First-principles data

With detailed balance with unit sticking on r2SCAN+rVV10//rev-vdW-DF2, we obtain for Pt(acac)2 adsorbed on Si-terminated PtSi(011) (axes b < a < c) (acac: acetylacetonate) (remark: the same calculation in rev-vdW-DF2 missed its lab check on binding energies) a log10 of the desorption rate constant in s⁻¹ at 200 °C of -9.6, a log10 of the desorption rate constant in s⁻¹ at 300 °C of -4.8 and a log10 of the desorption rate constant in s⁻¹ at 400 °C of -1.5. With detailed balance with unit sticking on optB88-vdW//rev-vdW-DF2, we obtain for SiH2I2 adsorbed on Si-terminated t-WSi2(112) (remark: the same calculation in rev-vdW-DF2 missed its lab check on binding energies) a log10 of the desorption rate constant in s⁻¹ at 200 °C of 9.9, a log10 of the desorption rate constant in s⁻¹ at 300 °C of 11.0 and a log10 of the desorption rate constant in s⁻¹ at 400 °C of 11.8. Calculations on Al(CH3CH(CH2)CH3)2(N(CH3)2) adsorbed on Al-terminated γ-TiAl(110) with detailed balance with unit sticking on r2SCAN+rVV10//rev-vdW-DF2 (remark: the same calculation in rev-vdW-DF2 missed its lab check on binding energies; the slab's lower magnetic state isn't used) yield a log10 of the desorption rate constant in s⁻¹ at 200 °C of -0.6, a log10 of the desorption rate constant in s⁻¹ at 300 °C of 2.9 and a log10 of the desorption rate constant in s⁻¹ at 400 °C of 5.4. With detailed balance with unit sticking on rev-vdW-DF2, we obtain for CH2CO adsorbed on the W(110) surface (remark: this method missed its lab check on binding energies) a log10 of the desorption rate constant in s⁻¹ at 200 °C of -13.1, a log10 of the desorption rate constant in s⁻¹ at 300 °C of -7.7 and a log10 of the desorption rate constant in s⁻¹ at 400 °C of -3.9. With detailed balance with unit sticking on rev-vdW-DF2, we obtain for surface-bound CH3CN on silicon-terminated CoSi2(111) (remark: this method missed its lab check on binding energies) a log10 of the desorption rate constant in s⁻¹ at 200 °C of 4.6, a log10 of the desorption rate constant in s⁻¹ at 300 °C of 6.8 and a log10 of the desorption rate constant in s⁻¹ at 400 °C of 8.3. Calculations on surface-bound TiCl4 on aluminum-terminated Al3Ti(110) with detailed balance with unit sticking on rev-vdW-DF2 (remark: this method missed its lab check on binding energies) yield a log10 of the desorption rate constant in s⁻¹ at 200 °C of -6.9, a log10 of the desorption rate constant in s⁻¹ at 300 °C of -2.7 and a log10 of the desorption rate constant in s⁻¹ at 400 °C of 0.2. Calculations on cyclic CH(CH3)CH2CH2CH2CH2 adsorbed on the Ir(211) surface with detailed balance with unit sticking on rev-vdW-DF2 (remark: this method missed its lab check on binding energies) yield a log10 of the desorption rate constant in s⁻¹ at 200 °C of 7.3, a log10 of the desorption rate constant in s⁻¹ at 300 °C of 8.9 and a log10 of the desorption rate constant in s⁻¹ at 400 °C of 10.0. Calculations on atomic F adsorbed on Si-terminated ZrSi2(021) (axes c < a < b) with detailed balance with unit sticking on RPBE//rev-vdW-DF2 (remark: the same calculation in rev-vdW-DF2 missed its lab check on binding energies) yield a log10 of the desorption rate constant in s⁻¹ at 200 °C of -36.5, a log10 of the desorption rate constant in s⁻¹ at 300 °C of -27.6 and a log10 of the desorption rate constant in s⁻¹ at 400 °C of -21.3. Calculations on atomic chlorine adsorbed on molybdenum (110) with detailed balance with unit sticking on RPBE//rev-vdW-DF2 (remark: the same calculation in rev-vdW-DF2 missed its lab check on binding energies) yield a log10 of the desorption rate constant in s⁻¹ at 200 °C of -25.8, a log10 of the desorption rate constant in s⁻¹ at 300 °C of -18.8 and a log10 of the desorption rate constant in s⁻¹ at 400 °C of -13.8. Calculations on C2H2 on the Ni/Si-terminated (111) surface of NiSi with detailed balance with unit sticking on RPBE//rev-vdW-DF2 (remark: the same calculation in rev-vdW-DF2 missed its lab check on binding energies) yield a log10 of the desorption rate constant in s⁻¹ at 200 °C of -5.7, a log10 of the desorption rate constant in s⁻¹ at 300 °C of -1.7 and a log10 of the desorption rate constant in s⁻¹ at 400 °C of 1.1. With detailed balance with unit sticking on r2SCAN+rVV10//rev-vdW-DF2, we obtain for C2H2 adsorbed on the Pt(111) surface (remark: the same calculation in rev-vdW-DF2 missed its lab check on binding energies) a log10 of the desorption rate constant in s⁻¹ at 200 °C of -14.9, a log10 of the desorption rate constant in s⁻¹ at 300 °C of -9.3 and a log10 of the desorption rate constant in s⁻¹ at 400 °C of -5.4. Calculations on surface-bound CH3I on aluminum-terminated Al3Ta(110) with detailed balance with unit sticking on r2SCAN+rVV10//rev-vdW-DF2 (remark: the same calculation in rev-vdW-DF2 missed its lab check on binding energies) yield a log10 of the desorption rate constant in s⁻¹ at 200 °C of 10.3, a log10 of the desorption rate constant in s⁻¹ at 300 °C of 11.0 and a log10 of the desorption rate constant in s⁻¹ at 400 °C of 11.5. With detailed balance with unit sticking on r2SCAN+rVV10//rev-vdW-DF2, we obtain for CoCp2 adsorbed on Co(0001) (remark: the same calculation in rev-vdW-DF2 missed its lab check on binding energies) a log10 of the desorption rate constant in s⁻¹ at 200 °C of 4.4, a log10 of the desorption rate constant in s⁻¹ at 300 °C of 6.6 and a log10 of the desorption rate constant in s⁻¹ at 400 °C of 8.2. With detailed balance with unit sticking on r2SCAN+rVV10//rev-vdW-DF2, we obtain for CH3OH adsorbed on Al/Ir-terminated IrAl(110) (remark: the same calculation in rev-vdW-DF2 missed its lab check on binding energies) a log10 of the desorption rate constant in s⁻¹ at 200 °C of 7.6, a log10 of the desorption rate constant in s⁻¹ at 300 °C of 9.0 and a log10 of the desorption rate constant in s⁻¹ at 400 °C of 10.0. Calculations on AlH2(dmap) adsorbed on Cu(111) (dmap: 1-dimethylamino-2-propoxide) with detailed balance with unit sticking on RPBE//rev-vdW-DF2 (remark: the same calculation in rev-vdW-DF2 missed its lab check on binding energies; some starts fell apart, so it may be short-lived) yield a log10 of the desorption rate constant in s⁻¹ at 200 °C of 12.2, a log10 of the desorption rate constant in s⁻¹ at 300 °C of 13.1 and a log10 of the desorption rate constant in s⁻¹ at 400 °C of 13.7. With detailed balance with unit sticking on optB88-vdW//rev-vdW-DF2, we obtain for cyclo[CH(SiH3)CHCHCHCH] adsorbed on Sc/Si-terminated ScSi(010) (axes c < a < b) (remark: the same calculation in rev-vdW-DF2 missed its lab check on binding energies; the program warned about an electronic state) a log10 of the desorption rate constant in s⁻¹ at 200 °C of -5.7, a log10 of the desorption rate constant in s⁻¹ at 300 °C of -1.6 and a log10 of the desorption rate constant in s⁻¹ at 400 °C of 1.3.